Simulation summary

Co5Ge3 (P-62m) by r²SCAN → heat of formation 0.02 eV per atom
BaZrO(TeO₃)₂ (Ama2) by r²SCAN+rVV10 → heat of formation -2.29 eV per atom
FeAl₃Si₂ (Pbcn) by r²SCAN → heat of formation -0.15 eV per atom
MgSi₉C₉ (P3m1) by GGA-PBEsol → heat of formation -0.22 eV per atom